Formula	Case	Functional	Remark	⁶⁹Ga isotropic hyperfine coupling [MHz]	b(⁶⁹Ga) (axial hf term, A∥ = a + 2b) [MHz]
hexagonal gallium mononitride	substitutional Au on the Ga site, charge 0, spin 1, about Cs symmetry, nucleus: Ga with 4 N at 1.93 to 1.95 Å, 3.34 Å from the atom with the most spin	HSE	the ground state is unsure; the isotropic part lacks core polarization	-22.4	0.88